DFT results

When NiPtHg4 in P4/mmm is calculated with DFT-r2SCAN, the shear modulus is 29 GPa and the Young's modulus is 79 GPa.

When V<sub>3</sub>AuC in No. 221 is calculated with DFT-r2SCAN, the shear modulus is 128.2 GPa and the Young's modulus is 315 GPa.

When CeWFeB6 in Imm2 (no spin) is calculated with DFT-r2SCAN, the shear modulus is 188 GPa and the Young's modulus is 452 GPa.

We ran DFT-r2SCAN on WOsB<sub>4</sub> in No. 187 and found that its shear modulus is 247 GPa and its Young's modulus is 594 GPa.

We ran r2SCAN+rVV10 on Mg2ZnSb2 in P3m1 and found that its shear modulus is 23 GPa and its Young's modulus is 60 GPa.

When TlLaHf2S6 in Pmn21 is calculated with r2SCAN+rVV10, the shear modulus is 38 GPa and the Young's modulus is 99 GPa.

We ran DFT-r2SCAN on NaPt<sub>3</sub>B in No. 191 and found that its shear modulus is 42 GPa and its Young's modulus is 116 GPa.

We ran DFT-r2SCAN on Hf<sub>4</sub>Sb<sub>2</sub>H in No. 139 and found that its shear modulus is 27 GPa and its Young's modulus is 76 GPa.